Simulation summary

Ag1 Ga1 S3 Zn1 [No. 8] by SevenNet-0 (machine-learned potential) → arithmetic mean of the Voigt and Reuss shear moduli 21.32 GPa, isotropic Young's modulus in the Voigt–Reuss–Hill (VRH) scheme 57.22 GPa, Poisson's ratio νH in the Hill approximation 0.342, speed of sound (longitudinal, polycrystalline) 4.512 km s⁻¹, transverse acoustic velocity vT in polycrystalline form 2.212 km s⁻¹, elastic-constant Debye temperature TD 265.8 K
Cd1 Cs1 Na1 O2 [No. 15] by SevenNet-0 (machine-learned potential) → arithmetic mean of the Voigt and Reuss shear moduli 12.57 GPa, isotropic Young's modulus in the Voigt–Reuss–Hill (VRH) scheme 34.20 GPa, maximum phonon frequency at Γ (simulation cell) 420.5 1/cm, Poisson's ratio νH in the Hill approximation 0.360, speed of sound (longitudinal, polycrystalline) 3.377 km s⁻¹, transverse acoustic velocity vT in polycrystalline form 1.579 km s⁻¹
Co1 Ge2 Ti1 [No. 129] by PET-OMat-S (machine-learned potential) → arithmetic mean of the Voigt and Reuss shear moduli 73.25 GPa, isotropic Young's modulus in the Voigt–Reuss–Hill (VRH) scheme 182.8 GPa, second-order elastic constant C11 205.5 GPa, second-order elastic constant C12 90.47 GPa, second-order elastic constant C13 74.32 GPa, second-order elastic constant C33 197.9 GPa
Ag1 Al1 Te2 [No. 122] by BEEF-vdW → arithmetic mean of the Voigt and Reuss shear moduli 15.17 GPa, isotropic Young's modulus in the Voigt–Reuss–Hill (VRH) scheme 40.29 GPa, second-order elastic constant C11 53.26 GPa, second-order elastic constant C12 31.29 GPa, second-order elastic constant C13 33.19 GPa, second-order elastic constant C33 49.61 GPa
In2 Sb1 Ti5 [No. 139] by PET-OMAD-S (machine-learned potential) → arithmetic mean of the Voigt and Reuss shear moduli 44.92 GPa, isotropic Young's modulus in the Voigt–Reuss–Hill (VRH) scheme 117.9 GPa, second-order elastic constant C11 134.2 GPa, second-order elastic constant C12 107.6 GPa, second-order elastic constant C13 79.78 GPa, second-order elastic constant C33 141.0 GPa
Ag1 Cu1 H1 P1 S4 [No. 1] by r²SCAN → arithmetic mean of the Voigt and Reuss shear moduli 18.41 GPa, isotropic Young's modulus in the Voigt–Reuss–Hill (VRH) scheme 47.40 GPa, formation energy referenced to the P1 phases of Ag₂HPS₄ and Cu₂HPS₄ 0.244 meV per atom, Poisson's ratio νH in the Hill approximation 0.287, speed of sound (longitudinal, polycrystalline) 4.056 km s⁻¹, transverse acoustic velocity vT in polycrystalline form 2.216 km s⁻¹
AgSi2P3 [Cm] by SOGGA → arithmetic mean of the Voigt and Reuss shear moduli 39.78 GPa, isotropic Young's modulus in the Voigt–Reuss–Hill (VRH) scheme 105.2 GPa, Poisson's ratio νH in the Hill approximation 0.322, speed of sound (longitudinal, polycrystalline) 6.340 km s⁻¹, transverse acoustic velocity vT in polycrystalline form 3.250 km s⁻¹, elastic-constant Debye temperature TD 407.0 K
Fe3 Ga1 Ni4 [No. 139] by SevenNet-l3i5 (machine-learned potential) → arithmetic mean of the Voigt and Reuss shear moduli 62.99 GPa, isotropic Young's modulus in the Voigt–Reuss–Hill (VRH) scheme 164.8 GPa, second-order elastic constant C11 177.7 GPa, second-order elastic constant C12 114.1 GPa, second-order elastic constant C13 125.4 GPa, second-order elastic constant C33 208.7 GPa
Ga1 La1 Se4 Y4 [No. 8] by PET-OMAD-S (machine-learned potential) → arithmetic mean of the Voigt and Reuss shear moduli 33.74 GPa, isotropic Young's modulus in the Voigt–Reuss–Hill (VRH) scheme 87.39 GPa, maximum phonon frequency at Γ (simulation cell) 212.9 1/cm, formation energy referenced to the I4/m phases of La₅GaSe₄ and Y₅GaSe₄ 12.92 meV per atom, Poisson's ratio νH in the Hill approximation 0.295, speed of sound (longitudinal, polycrystalline) 4.402 km s⁻¹
LaNdAl2O2Se4 [Cm] by MACE-MPA-0 (machine-learned potential) → arithmetic mean of the Voigt and Reuss shear moduli 42.10 GPa, isotropic Young's modulus in the Voigt–Reuss–Hill (VRH) scheme 108.2 GPa, maximum phonon frequency at Γ (simulation cell) 553.9 1/cm, Poisson's ratio νH in the Hill approximation 0.285, speed of sound (longitudinal, polycrystalline) 4.834 km s⁻¹, transverse acoustic velocity vT in polycrystalline form 2.649 km s⁻¹
Rh1 Ti3 Zn2 [No. 99] by SevenNet-0 (machine-learned potential) → arithmetic mean of the Voigt and Reuss shear moduli 23.81 GPa, isotropic Young's modulus in the Voigt–Reuss–Hill (VRH) scheme 66.99 GPa, second-order elastic constant C11 150.8 GPa, second-order elastic constant C12 123.8 GPa, second-order elastic constant C13 111.2 GPa, second-order elastic constant C33 117.7 GPa
Fe1 Ni2 Rh8 Ru1 [No. 8] by MACE-MPA-0 (machine-learned potential) → arithmetic mean of the Voigt and Reuss shear moduli 109.0 GPa, isotropic Young's modulus in the Voigt–Reuss–Hill (VRH) scheme 285.3 GPa, maximum phonon frequency at Γ (simulation cell) 230.5 1/cm, formation energy referenced to the Amm2 phases of RuRh₄Ni and FeRh₄Ni 2.267 meV per atom, Poisson's ratio νH in the Hill approximation 0.308, speed of sound (longitudinal, polycrystalline) 5.918 km s⁻¹
HfZr7N8 [P-6m2] by MACE-MPA-0 (machine-learned potential) → arithmetic mean of the Voigt and Reuss shear moduli 140.5 GPa, isotropic Young's modulus in the Voigt–Reuss–Hill (VRH) scheme 351.0 GPa, second-order elastic constant C11 437.9 GPa, second-order elastic constant C12 120.3 GPa, second-order elastic constant C13 125.2 GPa, second-order elastic constant C33 483.0 GPa
N2 Sc1 Y1 [No. 47] by SevenNet-l3i5 (machine-learned potential) → arithmetic mean of the Voigt and Reuss shear moduli 117.0 GPa, isotropic Young's modulus in the Voigt–Reuss–Hill (VRH) scheme 285.6 GPa, Poisson's ratio νH in the Hill approximation 0.221, speed of sound (longitudinal, polycrystalline) 8.015 km s⁻¹, transverse acoustic velocity vT in polycrystalline form 4.798 km s⁻¹, elastic-constant Debye temperature TD 668.4 K
CuAg3Ge4P4S4 [R3m] by PET-MAD-S 1.6 (machine-learned potential) → arithmetic mean of the Voigt and Reuss shear moduli 29.55 GPa, isotropic Young's modulus in the Voigt–Reuss–Hill (VRH) scheme 77.44 GPa, second-order elastic constant C11 99.38 GPa, second-order elastic constant C12 42.79 GPa, second-order elastic constant C13 46.20 GPa, second-order elastic constant C33 157.8 GPa
Au3 Ba1 Ge1 [No. 129] by SevenNet-0 (machine-learned potential) (remark: doubtful: it relaxed to a cell whose proportions differ from the given one's by over 8%) → arithmetic mean of the Voigt and Reuss shear moduli 12.45 GPa, isotropic Young's modulus in the Voigt–Reuss–Hill (VRH) scheme 34.75 GPa, second-order elastic constant C11 56.69 GPa, second-order elastic constant C12 45.80 GPa, second-order elastic constant C13 62.58 GPa, second-order elastic constant C33 110.3 GPa
ordered K₀.₅Na₀.₅SrBr₃ [No. 146] by PET-OMAD-S (machine-learned potential) → arithmetic mean of the Voigt and Reuss shear moduli 5.98 GPa, isotropic Young's modulus in the Voigt–Reuss–Hill (VRH) scheme 16.16 GPa, second-order elastic constant C11 26.95 GPa, second-order elastic constant C12 15.34 GPa, second-order elastic constant C13 14.71 GPa, second-order elastic constant C33 21.17 GPa
Hf3 Mo2 Pd1 [No. 65] by MACE-MPA-0 (machine-learned potential) → arithmetic mean of the Voigt and Reuss shear moduli 57.80 GPa, isotropic Young's modulus in the Voigt–Reuss–Hill (VRH) scheme 154.4 GPa, Poisson's ratio νH in the Hill approximation 0.336, speed of sound (longitudinal, polycrystalline) 4.298 km s⁻¹, transverse acoustic velocity vT in polycrystalline form 2.139 km s⁻¹, elastic-constant Debye temperature TD 271.3 K
Be2Si2As3P [Pm] by SOGGA11 → arithmetic mean of the Voigt and Reuss shear moduli 52.53 GPa, isotropic Young's modulus in the Voigt–Reuss–Hill (VRH) scheme 131.1 GPa, maximum phonon frequency at Γ (simulation cell) 605.1 1/cm, formation energy referenced to the Pmn21 phases of BeSiP₂ and BeSiAs₂ 1.676 meV per atom, Poisson's ratio νH in the Hill approximation 0.247, speed of sound (longitudinal, polycrystalline) 6.464 km s⁻¹
Cu2 Se4 Si1 [No. 121] by PET-OMat-S (machine-learned potential) → arithmetic mean of the Voigt and Reuss shear moduli 11.21 GPa, isotropic Young's modulus in the Voigt–Reuss–Hill (VRH) scheme 30.49 GPa, second-order elastic constant C11 40.78 GPa, second-order elastic constant C12 30.40 GPa, second-order elastic constant C13 33.69 GPa, second-order elastic constant C33 55.71 GPa
Ge2 La1 Ni4 [No. 140] by MACE-MPA-0 (machine-learned potential) → arithmetic mean of the Voigt and Reuss shear moduli 36.13 GPa, isotropic Young's modulus in the Voigt–Reuss–Hill (VRH) scheme 98.86 GPa, second-order elastic constant C11 184.0 GPa, second-order elastic constant C12 86.00 GPa, second-order elastic constant C13 90.47 GPa, second-order elastic constant C33 227.4 GPa
Cl6 In1 K4 Tl1 [No. 12] by GGA-PBEsol → arithmetic mean of the Voigt and Reuss shear moduli 8.86 GPa, isotropic Young's modulus in the Voigt–Reuss–Hill (VRH) scheme 23.16 GPa, maximum phonon frequency at Γ (simulation cell) 150.7 1/cm, formation energy referenced to the Immm phases of K₂TlCl₃ and K₂InCl₃ -0.015 meV per atom, Poisson's ratio νH in the Hill approximation 0.307, speed of sound (longitudinal, polycrystalline) 3.206 km s⁻¹
ordered Sc₂AgZn₀.₂₅Cd₀.₇₅ [No. 42] by PET-OMat-S (machine-learned potential) → arithmetic mean of the Voigt and Reuss shear moduli 31.08 GPa, isotropic Young's modulus in the Voigt–Reuss–Hill (VRH) scheme 81.51 GPa, maximum phonon frequency at Γ (simulation cell) 215.5 1/cm, formation energy referenced to the Pmma phases of Sc₂AgZn and Sc₂AgCd 6.313 meV per atom, Poisson's ratio νH in the Hill approximation 0.311, speed of sound (longitudinal, polycrystalline) 4.373 km s⁻¹
Ba3 Bi2 In2 Sb2 [No. 8] by MACE-MPA-0 (machine-learned potential) → arithmetic mean of the Voigt and Reuss shear moduli 10.90 GPa, isotropic Young's modulus in the Voigt–Reuss–Hill (VRH) scheme 28.37 GPa, maximum phonon frequency at Γ (simulation cell) 116.7 1/cm, formation energy referenced to the C2/m phases of Ba₃In₂Bi₄ and Ba₃In₂Sb₄ 1.341 meV per atom, Poisson's ratio νH in the Hill approximation 0.301, speed of sound (longitudinal, polycrystalline) 2.467 km s⁻¹